Calculations on Mg2SnTe4 (I-42m) with WC yield a hole mass (harmonic mean over directions) of 0.559 m_e.

Calculations on Al7P5Sb2 (R3m) with r²SCAN yield a hole mass (harmonic mean over directions) of 0.283 m_e.

With r²SCAN+D3(BJ), we obtain for CaClI (C2/m) (remark: doubtful) a hole mass (harmonic mean over directions) of 1.091 m_e.

Calculations on I3F (Cmc21) with v2-sregTM yield a hole mass (harmonic mean over directions) of 2.498 m_e.

Calculations on HfNb3O6 (R-3) with PBEsol yield a hole mass (harmonic mean over directions) of 2.692 m_e.

With PBEsol, we obtain for gamma-Si3N4 (Fd-3m) (+1.6% strain along [110], no Poisson relaxation) a hole mass (harmonic mean over directions) of 0.751 m_e, an energy relative to the unstrained cell of 4.346 meV/atom and a uniaxial stress, positive in tension of 10.63 GPa.

Calculations on Ba2SrSn2O7 (I4/mmm) (at a pressure of 5 GPa) with r²SCAN (remark: doubtful) yield a hole mass (harmonic mean over directions) of 2.933 m_e.

Calculations on Na2ZnSiSe4 (I-4) (at a pressure of 2 GPa) with r²SCAN yield a hole mass (harmonic mean over directions) of 0.546 m_e.

Calculations on Fr2PdF6 (Fm-3m) with mBJ (remark: doubtful) yield a hole mass (harmonic mean over directions) of 7.779 m_e.

With r²SCAN, we obtain for Cu4CdHgCl8 (Amm2) a hole mass (harmonic mean over directions) of 1.108 m_e.

Calculations on Fr4AuBr3 (Cmmm) with PBEsol yield a hole mass (harmonic mean over directions) of 1.204 m_e, a shear modulus (Hill average) of 5.21 GPa, a Young's modulus (Hill average) of 13.62 GPa, a median energy of the optical transitions of 7.590 eV and a Poisson's ratio (Hill average) of 0.307.

With PBEsol, we obtain for BaPbTi2O6 (Pmm2) (constrained to the BaPbSn2O6 lattice) a hole mass (harmonic mean over directions) of 1.115 m_e.

With r²SCAN, we obtain for LaYAl2O6 (Imm2) (+0.8% [100] uniaxial strain) (remark: doubtful) a hole mass (harmonic mean over directions) of 1.647 m_e.

With SCAN+rVV10, we obtain for ordered Ga0.8Al0.2As0.2P0.8 (Imm2) (+4.5% shear deformation between [100] and [010]) a hole mass (harmonic mean over directions) of 0.228 m_e.

Calculations on CdSn3O4 (P4mm) (on the lattice of MgSn3O4) with rev-vdW-DF2 (remark: doubtful: the gap is so narrow that the bands may be inverted) yield a hole mass (harmonic mean over directions) of 0.746 m_e.

Calculations on GaLuO3 (R3m) with r²SCAN yield a hole mass (harmonic mean over directions) of 1.783 m_e.

Calculations on Li2FeBr5 (Cm) with r²SCAN (remark: doubtful) yield a hole mass (harmonic mean over directions) of 1.437 m_e.

With PBEsol, we obtain for Sc2TiO5 (Cmcm) (+1.6% biaxial strain in the (001) plane) (remark: doubtful) a hole mass (harmonic mean over directions) of 1.425 m_e.

Calculations on Ti2RuNiBi2 (I-42d) (-0.8% biaxial strain in the (001) plane) with r²SCAN yield a hole mass (harmonic mean over directions) of 0.672 m_e, an energy relative to the unstrained cell of 1.725 meV/atom and a mean in-plane stress, positive in tension of -1.804 GPa.

Calculations on C14H8Se2 (Pbca) with r²SCAN+rVV10 yield a hole mass (harmonic mean over directions) of 1.491 m_e.

Calculations on AgInGeSe4 (I-4) with PBEsol yield a hole mass (harmonic mean over directions) of 0.217 m_e.

Calculations on Ag2CdSiSe2Te2 (C2) with PBEsol yield a hole mass (harmonic mean over directions) of 0.331 m_e.

Calculations on LiSbO2 (P21/m) with TM yield a hole mass (harmonic mean over directions) of 1.047 m_e.

Calculations on Cs2InH5 (P4/mmm) (+2% [110] uniaxial strain) with r²SCAN yield a hole mass (harmonic mean over directions) of 0.822 m_e, an energy relative to the unstrained cell of 0.307 meV/atom and a uniaxial stress, positive in tension of 0.282 GPa.

With PBEsol, we obtain for Li2HgSiSe4 (Aem2) a hole mass (harmonic mean over directions) of 0.893 m_e, a shear modulus (Hill average) of 13.19 GPa, a Young's modulus (Hill average) of 35.09 GPa, a highest zone-centre vibration of the computed cell of 437.9 cm⁻¹, an energy relative to the I-42m order of 3.283 meV/atom and a Poisson's ratio (Hill average) of 0.330.

Calculations on MgSn4Te5 (I4/m) with r²SCAN (remark: doubtful: the gap is so narrow that the bands may be inverted) yield a hole mass (harmonic mean over directions) of 0.115 m_e.

Calculations on ScF3 (P63/mmc) with SCAN yield a hole mass (harmonic mean over directions) of 2.194 m_e.

With mBJ, we obtain for C5H5FIN (P21/m) (at a pressure of 4.5 GPa) (remark: doubtful) a hole mass (harmonic mean over directions) of 2.133 m_e.

With vdW-DF-C09, we obtain for AuAl2S3I (Cm) a hole mass (harmonic mean over directions) of 1.159 m_e.

Calculations on Ta2Se5 (Pmmn) ((001) biaxial strain, ε = -2%) with HSE06+D3 (remark: doubtful) yield a hole mass (harmonic mean over directions) of 0.614 m_e.

With HSE06, we obtain for beta-berlinite (AlPO4) (remark: doubtful) a hole mass (harmonic mean over directions) of 2.702 m_e.

With PBEsol, we obtain for PbAg2GeO4 (I222) (at a pressure of 16 GPa) a hole mass (harmonic mean over directions) of 0.755 m_e.